[r2SCAN+rVV10] Ba2Mn3As3F [P4/mmm, #123]: magnetization M = 0.00 μ_B/atom
[r2SCAN+rVV10] hydronium alunite (Al3H9S2O15) [R3m, #160]: density = 2.75 g/cm^3, signed distance to the hull of all other phases (positive above) = 3 meV/atom, cohesive energy = 4.62 eV per atom
[r²SCAN] Li14N5 [C2, #5]: maximum local magnetic moment = 0.21 μ_B, μ_0M_s = 0.05 T, abs(P(EF)) = 100 %, energetic preference for ferromagnetism over the lowest-lying alternative ordering = 5 meV per magnetic atom
[PBE] KMgGeSe3 [Cm, #8]: calculated smallest direct gap = 1.96 eV
[PBEsol+DMFT at 600 K with a fixed double counting] LaFe2As2 [I4/mmm, #139], double counting: fixed, kelvin: 600: magnetic-ion character at the poorer band edge in DMFT, set to 0 if gapless or if a wide band determines the gap = 0.0 %
[r2SCAN+rVV10] CaRu2As2 [I4/mmm, #139]: V/N = 17.9 Å3/atom
[r²SCAN] RbAu4In6 [P-6m2, #187]: magnetization M = 0.00 μ_B/atom
[r2SCAN+U] Cr2P2O7 [C2/m]: density = 3.57 g/cm^3, signed distance to the hull of all other phases (positive above) = 42 meV/atom